crystal; space group; case; theory; theoretical minimum vertical band gap [eV]
La2YTaO7; Cmmm; under 5 GPa; HSE06@PBE; 4.790